{"formula": "MgCoO2", "sg": "C2/c", "xc": "r2SCAN+U", "calculated VBM–CBM gap [eV]": 2.96}
{"formula": "TaCoNi", "sg": "Imma, #74", "case": "non-spin-polarized", "xc": "r2SCAN", "volumetric mass density [g cm⁻³]": 13.26, "atomization energy per atom [eV per atom]": 5.92, "density of states at the Fermi level [per eV per atom]": 0.727}
{"formula": "TlLuMo2O8", "sg": "P-3m1", "xc": "r2SCAN", "volumetric mass density [g cm⁻³]": 5.09, "energy above the convex hull of competing phases [meV/atom]": 8, "atomization energy per atom [eV per atom]": 5.78}
{"formula": "K4Na4O(O2)3", "sg": "P-6m2, #187", "xc": "r2SCAN", "volume per atom [Å³/atom]": 15.6}
{"formula": "Hf2B2O7", "sg": "C2/m, #12", "xc": "PBE", "volumetric mass density [g cm⁻³]": 7.24, "energy above the convex hull of competing phases [meV/atom]": 101, "atomization energy per atom [eV per atom]": 7.15}
{"formula": "ScAl2N3", "sg": "Cmc2_1, #36", "xc": "HSE06", "volume per atom [Å³/atom]": 11.5}
{"formula": "V6Ge2C", "sg": "P-3m1, #164", "xc": "r2SCAN", "net spin moment [Bohr magnetons per atom]": 0.00}
{"formula": "Gd3ZrAs4", "sg": "Pm-3m, #221", "xc": "r2SCAN", "volumetric mass density [g cm⁻³]": 7.48, "energy above the convex hull of competing phases [meV/atom]": 46, "atomization energy per atom [eV per atom]": 5.25, "density of states at the Fermi level [per eV per atom]": 0.23}